We ran harmonic transition-state theory on RPBE//rev-vdW-DF2 on the formation of HF* and Si* from SiF* and H* on the Si-terminated IrSi (011) facet (axis convention b < a < c) and found that its 200 °C forward rate constant per site at unit coverages, log10(k/s⁻¹) is -7.7, its 300 °C forward rate constant per site at unit coverages, log10(k/s⁻¹) is -4.1, its 400 °C forward rate constant per site at unit coverages, log10(k/s⁻¹) is -1.6 and its log10 of the reverse rate constant in s⁻¹ at 300 °C, per site at unit coverages is 7.0. We ran harmonic transition-state theory on optB88-vdW//rev-vdW-DF2 on the reaction (MeCp)* + O* → cyclo[C(CH2)CHCHCHCH]* + OH* on Pt(111) (remark: the same calculation in rev-vdW-DF2 missed its lab check on barriers; the barrier may be too low, as DFT didn't follow the whole path) and found that its 200 °C forward rate constant per site at unit coverages, log10(k/s⁻¹) is 4.9, its 300 °C forward rate constant per site at unit coverages, log10(k/s⁻¹) is 6.2, its 400 °C forward rate constant per site at unit coverages, log10(k/s⁻¹) is 7.2 and its log10 of the reverse rate constant in s⁻¹ at 300 °C, per site at unit coverages is 3.7. We ran harmonic transition-state theory on optB88-vdW//rev-vdW-DF2 on the elementary step AlHI* → AlH* + I* on the Al-terminated (110) surface of γ-TiAl (remark: the same calculation in rev-vdW-DF2 missed its lab check on barriers) and found that its log10 of the forward rate constant in s⁻¹ at 200 °C is 11.4, its log10 of the forward rate constant in s⁻¹ at 300 °C is 11.7, its log10 of the forward rate constant in s⁻¹ at 400 °C is 11.9 and its log10 of the reverse rate constant in s⁻¹ at 300 °C, per site at unit coverages is 11.7. When the H-transfer step from adsorbed N₂H₄ to the Cu(111) surface, N₂H₄* → NH₂NH* + H* is calculated with harmonic transition-state theory on r²SCAN+rVV10//rev-vdW-DF2 (remark: the same calculation in rev-vdW-DF2 missed its lab check on barriers), the log10 of the forward rate constant in s⁻¹ at 200 °C is 1.3, the log10 of the forward rate constant in s⁻¹ at 300 °C is 3.2, the log10 of the forward rate constant in s⁻¹ at 400 °C is 4.5, the log10 of the reverse rate constant in s⁻¹ at 300 °C, per site at unit coverages is 2.0 and the log10 γ at 300 °C, γ = reaction probability per gas-surface collision is -4.5.